{"formula": "CHCCHC adsorbate on Ru(0001)", "xc": "r2SCAN+rVV10//rev-vdW-DF2", "remark": "the same calculation in rev-vdW-DF2 missed its lab check", "ΔEf [CH4(g)/H2(g) reference] [eV]": 4.09}
{"formula": "Hf0.5Zr0.5O2 (Pca2₁) doped with Ce at 12.5% of the cation sublattice", "case": "(001) epitaxial film, 0% biaxial strain, alloy modeled by one Hf14Zr14Ce4O64 SQS", "xc": "r2SCAN+rVV10", "average Bader charge of Ce [e]": 2.41, "average Bader charge of Hf [e]": 2.73, "average Bader charge of Zr [e]": 2.69, "average Bader charge of O [e]": -1.34}
{"formula": "orthorhombic (Pca2_1) Hf0.5Zr0.5O2(111) ferroelectric capacitor with Ru(0001) electrodes at zero bias", "case": "10 cation planes thick, ordered alloy, hcp Ru strained to fit the film, abrupt single-domain model, polarization counted from cubic fluorite, planes counted from the interface that the polarization points away from", "xc": "r2SCAN+rVV10", "remark": "not checked against measurements", "layer-resolved density of states at EF for cation layer 7 [per eV per cation]": 1.4e-05, "layer-resolved density of states at EF for cation layer 8 [per eV per cation]": 0.00034, "layer-resolved density of states at EF for cation layer 9 [per eV per cation]": 0.0062, "layer-resolved density of states at EF for cation layer 10 [per eV per cation]": 0.12}
{"formula": "β-Ga2O3", "sg": "C2/m", "case": "interstitial N, net spin 1 μB at charge +2 and 2 μB at charge +1, in a metastable form at charge +2", "xc": "HISS", "remark": "the host also self-traps holes; such barriers missed their lab check, and real ones can be far lower", "classical h⁺ capture barrier (CCD curve crossing, q_initial = +1) [eV]": 0.00, "Marcus-theory energy barrier to hole capture, initial charge +1 [eV]": 0.00}